In2Al5P5Sb2 (R3m), on the lattice of In2Al5P5As2 / HSE06 / theoretical band gap E_g: 0.6 eV
LaYRe2CSi2 (Cm) / HSE06 / theoretical band gap E_g: 0.0 eV
Ge4SSe2Te (P2/m), at 3 GPa / LDA / theoretical band gap E_g: 0.0 eV
LaNi₂S₄ (No. 88), without spin polarization / HSE06 (remark: doubtful: it relaxed to a cell whose proportions differ from the given one's by over 8%) / theoretical band gap E_g: 0.0 eV
Sn2Zn5S7 (R3m) / HISS / theoretical band gap E_g: 0.2 eV
LaAlS₃ (No. 221) / HLE17 / theoretical band gap E_g: 0.5 eV
PbSi7C3Ge5 (R3m), at 8 GPa / OFR2 / theoretical band gap E_g: 0.0 eV
SrCoCuGe₂ (No. 119) / vdW-DF-cx / theoretical band gap E_g: 0.0 eV